ordered Ga0.2Al0.8As0.5P0.5 (P-4m2), Si-on-P substitution (Si_P) by the study of a defect (r2SCAN, along one configuration coordinate) -> Huang–Rhys parameter S of the defect center 3.1, room-temperature linewidth of the acceptor emission band 0.21 eV
CdZnBe3S5 (P1), P-on-S substitution (P_S) by the study of a defect (r2SCAN+rVV10, along one configuration coordinate) -> Huang–Rhys parameter S of the defect center 10.3, room-temperature linewidth of the acceptor emission band 0.40 eV
Cu2MgSiSe3S (Cm), As-on-Se substitution (As_Se) by the study of a defect (r2SCAN, along one configuration coordinate) -> Huang–Rhys parameter S of the defect center 4.7, room-temperature linewidth of the acceptor emission band 0.24 eV
KSr4P2I3 (Immm), Te-on-I substitution (Te_I) by the study of a defect (r2SCAN, along one configuration coordinate) -> Huang–Rhys parameter S of the defect center 21.2
RbGaS2 (C2/c), P on S's site by the study of a defect (r2SCAN, along one configuration coordinate) -> Huang–Rhys parameter S of the defect center 18.3
Pb3CdBr8 (P63mc), Tl-on-Pb substitution (Tl_Pb) by the study of a defect (r2SCAN, along one configuration coordinate) -> Huang–Rhys parameter S of the defect center 64.3, room-temperature linewidth of the acceptor emission band 0.53 eV
CdZn2Be2S5 (P21), P-on-S substitution (P_S) by the study of a defect (r2SCAN+rVV10, along one configuration coordinate) -> Huang–Rhys parameter S of the defect center 9.4, room-temperature linewidth of the acceptor emission band 0.35 eV
Na2Li2Zn3S5 (R3m), P-on-S substitution (P_S) by the study of a defect (r2SCAN, along one configuration coordinate) -> Huang–Rhys parameter S of the defect center 14.2
K4Cu2Te2S (Pbcn), Ni on Cu's site by the study of a defect (r2SCAN, along one configuration coordinate) -> Huang–Rhys parameter S of the defect center 16.9, room-temperature linewidth of the acceptor emission band 0.31 eV
CsLaMgTe3 (Cmcm), Li-on-Mg substitution (Li_Mg) by the study of a defect (r2SCAN, along one configuration coordinate) -> Huang–Rhys parameter S of the defect center 46.3
As4S4 (C2/c), P-on-S substitution (P_S) by the study of a defect (r2SCAN+rVV10, along one configuration coordinate) -> Huang–Rhys parameter S of the defect center 14.6, room-temperature linewidth of the acceptor emission band 0.34 eV
Zn2BeS3 (Cc), P-on-S substitution (P_S) by the study of a defect (r2SCAN+rVV10, along one configuration coordinate) -> Huang–Rhys parameter S of the defect center 9.2, room-temperature linewidth of the acceptor emission band 0.36 eV
uzonite (As4S5), Ge-on-As substitution (Ge_As) by the study of a defect (r2SCAN+rVV10, along one configuration coordinate) -> Huang–Rhys parameter S of the defect center 19.4, room-temperature linewidth of the acceptor emission band 0.41 eV